Simulation summary

When SrHfNb2O8 [P-3m1] is calculated with GGA-PBEsol (remark: without LO-TO splitting), the highest-frequency Γ mode without LO–TO splitting is 941 1/cm.

When Cl₅Cs₄Tl [I4, no. 79] (+2.4% [100] uniaxial strain) is calculated with r²SCAN (remark: without LO-TO splitting), the highest-frequency Γ mode without LO–TO splitting is 124 1/cm.

When rocksalt CTa (+3% [111] uniaxial strain) is calculated with LDA (remark: without LO-TO splitting), the highest-frequency Γ mode without LO–TO splitting is 559 1/cm.

We ran PET-OMAD-S+D3(BJ) (machine-learned potential) on CuF₃ [R-3c, no. 167] (-1.2% equibiaxial strain in (10-10)) (remark: without LO-TO splitting) and found that its highest-frequency Γ mode without LO–TO splitting is 576 1/cm.